DFT results

compound; case; method; remark; log10 of the reverse-reaction rate per second with zero-point vibrational energy correction, 125 °C; log10 of the reverse-reaction rate per second with zero-point vibrational energy correction, 400 °C
near-interface regular In–O bond, a-Al2O3 on a-InGaZnO4; 3.3 Å into the amorphous InGaZnO4 from interface 2, total charge 0, reaction: In-O + HF → In-F + H-O; HISS + transition-state theory with a kT/h prefactor; "one path at one site in one model; a higher saddle may be missing; more than one step, with one saddle converged; no saddle lies above both ends; not checked against measurements"; 2.5; 7.0